cubic tantalum(IV) carbide (TaC) (Fm3̄m, #225), interstitial Sb (Sbᵢ) diffusion
functional: DFT-r2SCAN
net atomic charge of Sb from Bader analysis, lowest-energy state: -0.36 e
magnetic moment of Sb in the lowest-energy state: 0 Bohr magnetons
defect relaxation volume in the ground state: 30.3 Å3
closest Sb-C contact in the lowest-energy structure: 2.10 Å
closest Sb-Ta contact in the lowest-energy structure: 2.54 Å

cubic hafnium(IV) carbide (HfC) (Fm3̄m, #225), vacancy-assisted Sb migration, on the Hf sublattice, in a pair with one Hf vacancy
functional: DFT-r2SCAN
net atomic charge of Sb from Bader analysis, lowest-energy state: 0.77 e
magnetic moment of Sb in the lowest-energy state: 0 Bohr magnetons
defect relaxation volume in the ground state: -1.3 Å3
closest Sb-C contact in the lowest-energy structure: 2.31 Å

cubic trimolybdenum silicide (Mo₃Si) (Pm3̄n, #223), Sb substitutional on Mo (Sb_Mo)
functional: DFT-r2SCAN
Sb Bader charge: -0.07 e
Sb magnetic moment: 0 Bohr magnetons
defect relaxation volume: 7.4 Å3
closest Sb-Mo contact: 2.49 Å
closest Sb-Si contact: 2.82 Å

Sb_i in amorphous Ta₄N, relaxed from the largest voids, site-averaged
functional: DFT-r2SCAN
remark: a learned potential made the glass
Bader charge of Sb at the transition state of the easiest hop: -1.03 e
Sb Bader volume in the transition state for the lowest-barrier migration hop: 23.6 Å3
magnetic moment of Sb at the saddle point of the jump with the lowest migration barrier: 0 Bohr magnetons
NN distance of Sb (saddle point, lowest-barrier hop): 2.64 Å